{"formula": "4H-silicon carbide", "case": "gallium-for-silicon substitution next to an oxygen interstitial defect, 4H polytype, charge +1, Cs symmetry, local vibrational mode: the highest of 3, mainly a stretch of C-O", "xc": "RPBE at r2SCAN's lattice", "vibrational frequency in the harmonic approximation [cm⁻¹]": 1306}
{"formula": "a-In-Ga-O (cation ratio In:Ga = 3:1)", "case": "O atom (bonded to 4 In; 2.96 Å from the defect) at an O vacancy holding one H (charge +1; as H on metal; the missing O was bonded to 3 In; nearest metals In at 2.0 Å, In at 2.1 Å, In at 2.2 Å, In at 3.7 Å and In at 3.7 Å)", "xc": "HSE06 on r2SCAN geometries", "remark": "such values missed their lab check; a learned potential made the glass", "¹⁷O C_Q [MHz]": 3.43}
{"formula": "Sm-doped tetragonal (P42/nmc) Hf0.5Zr0.5O2 with Sm on 6.25% of cation sites and compensating vacancies on 1.56% of O sites", "case": "zero stress, one Hf15Zr15Sm2O63 special quasirandom structure (SQS)", "xc": "hybrid DFT (HSE06)", "remark": "not checked against measurements; the tetragonal cell is distorted, and is tetragonal only on average; 4f levels left out", "calculated VBM–CBM gap (counting any defect levels) [eV]": 5.69}
{"formula": "wurtzite Al0.67Sc0.33N with B on 16.7% of the cation sites", "case": "(0001) film at +1% biaxial strain, one quasi-random Al24Sc16B8N48 cell", "xc": "DFT (LDA)", "remark": "the same calculation in r2SCAN+rVV10 missed its lab check", "piezoelectric coupling coefficient k_t^2 [%]": 25.5}
{"formula": "wurtzite ZnO", "sg": "P63mc", "case": "N on O's site next to a vacancy of O, in the lowest form on its migration path", "xc": "DFT-PBEsol", "remark": "a rival form or path lies close; not checked against measurements", "relaxation volume in charge state +1 with the Fermi level at the valence band maximum [Å3]": 12.1, "charge-state +1 relaxation volume, Fermi level pinned to the conduction band edge [Å3]": 13.7}
{"formula": "amorphous In-Ga-Zn oxide (In:Ga:Zn = 2:1:1)", "case": "In atom (with a share of the trapped electrons; neighbours O at 2.12, 2.19, 2.26 and 2.32 Å; nearest metal Ga at 2.67 Å; 1.79 Å from the defect) at an O vacancy (charge 0; the missing O was bonded to 3 In and 1 Ga; nearest metals In at 1.8 Å, Ga at 1.9 Å, In at 2.6 Å, In at 3.4 Å and In at 3.6 Å)", "xc": "HSE06 ΔSCF on r2SCAN geometries", "remark": "not checked against measurements; a learned potential made the glass", "In 3d binding energy relative to the average for indium in the defect-free film [eV]": -0.42}
{"formula": "fragmentation of vapor-phase C2F5CH2OH on electron capture into a structurally rearranged CF3CF2CHOH⁻ ion and a neutral hydrogen atom", "case": "parent molecule: 2,2,3,3,3-pentafluoro-1-propanol", "xc": "PBE0-D3(BJ)//ωB97X-D3(BJ)", "remark": "not checked against measurements", "E_th (thermochemical, 0 K) [eV]": 0.31}
{"formula": "bare CoSi2(111), ending in a Si-Co-Si trilayer", "case": "surface Co atom (bonded to 7 Si, and to C of the adsorbate; 0.3 Å below the adsorbate-free surface's top heavy atom) beside reacted Mo(CO)6 (split into C5MoO5 (on Co and Si) and CO (on Co)), coverage 0.91 per nm²", "xc": "r2SCAN+rVV10", "remark": "other products may be lower", "shortest Co–Si bond [angstrom]": 2.31, "maximum Co–Si bond length [angstrom]": 2.58, "interatomic distance of the Co-C bond (substrate to adsorbate) [angstrom]": 1.73}
{"formula": "alpha-quartz SiO2", "sg": "P3221", "case": "F on O's site next to Ge on Si's site, charge 0, C1 symmetry, local vibrational mode: the only one, mainly a stretch of Si-F, in a phonon gap", "xc": "RPBE at r2SCAN's lattice", "remark": "its lab check passed, but had no case like this", "vibrational frequency in the harmonic approximation [cm⁻¹]": 916}
{"formula": "reactant complex of the gas-phase reaction Ru(C2H5)Cp(CO) + Si(OH)(CH3)(OSiH3)2 → RuH(OSi(CH3)(OSiH3)2)(C2H5)Cp(CO)", "case": "singlet; second reactant: a molecular model of a silanol beside a methyl; surface modeled: a low-k organosilicate", "xc": "PBE0-D3(BJ)//ωB97X-D3(BJ)", "remark": "not checked against measurements", "H(298 K) − ΣH(free reactants, 298 K) [kJ/mol]": -45.8}
{"formula": "Ce-doped polar orthorhombic HfO2 (Pca2₁) with Ce on 6.25% of cation sites", "case": "(001) epitaxial film, biaxial strain of -2%, alloy modelled by one Hf30Ce2O64 SQS, spatially uniform switching by oxygen transit through the metal planes, via Pbcm", "xc": "r2SCAN+rVV10", "remark": "this method missed its lab check; real films switch at far lower fields", "intrinsic coercive field from the maximum slope of the switching path, forward [MV/cm]": 19.9, "theoretical intrinsic coercivity from the steepest slope of the polarization-reversal path, backward [MV/cm]": 19.8}
{"formula": "formation of the OsOCl2⁺/Cl⁻ ion pair in electron collisions with free OsOCl3 molecules", "xc": "CCSD(T)//ωB97X-D3(BJ)", "remark": "not checked against measurements; some of this molecule's thresholds have a large triples correction", "E_th (thermochemical, 0 K) [eV]": 8.07}
{"formula": "B2 LuPd", "case": "r2SCAN-optimized geometry", "xc": "r2SCAN + SOC + Boltzmann transport with a constant relaxation time", "remark": "the same calculation in r2SCAN missed its lab check on Hall coefficients for a constant mean free path", "ordinary Hall coefficient R_0 in the weak-field limit at 295 K (negative for electron-like carriers) [×10⁻¹⁰ m³/C]": -0.666}
{"formula": "aqueous cleavage of the Si-N bond of Si(NHSiH3)2F-NHSiH3 (a cluster model of silicon nitride) by H2O2 (keeping its O-O bond)", "case": "microsolvated by 3 extra waters, 1 mol/L etchant, associative route", "xc": "ωB97M-V/C-PCM//B3LYP-D4", "remark": "this method missed its lab check; the change with temperature is unreliable; ωB97M-V's Si-N barriers are far below those from measured etch rates", "log₁₀(k_TST/s⁻¹) per bond (80 °C, [etchant] = 1 M)": -0.9}
{"formula": "diamond (carbon)", "case": "gold interstitial defect, Δμ_i = 0 for all elements, relative to the elemental phases", "xc": "hybrid DFT (HSE06)", "remark": "a lower state may be missing; not converged with the cell's size; the guest may have taken a host atom's site; not checked against measurements", "defect formation enthalpy with the Fermi energy at midgap [eV]": 23.75, "defect charge state q (E_F at midgap) [e]": 1, "E_form at the VBM (q = +2) [eV]": 20.73, "E_form at the VBM (q = +1) [eV]": 21.10, "E_form at the VBM (q = 0) [eV]": 24.13, "E_form at the VBM (q = -1) [eV]": 27.24}
{"formula": "180° domain wall of (010) orientation in ZrO2 in its polar orthorhombic Pca2_1 structure", "case": "with the tetragonal pattern kept and the polar layers shifted by half a cell", "xc": "LDA on r2SCAN+rVV10 geometries", "remark": "not checked against measurements", "domain-wall energy [mJ/m²]": 285.3, "rigid-wall hopping barrier for one step, O staying in its cation tetrahedron [mJ/m²]": 43.3}